Calculated properties

ZnCN2 in C2/c by r²SCAN+D4 => electric field gradient V_zz at the N site -3.64 10²¹ V/m², N quadrupolar asymmetry parameter η_Q 0.23, upper NQR transition frequency ν_+ of ¹⁴N 1.454 MHz
orthorhombic LuRhC2 in Amm2 by r²SCAN+rVV10 => plasma frequency maximized over polarization directions 4.09 eV, ħω_p,max − ħω_p,min 1.99 eV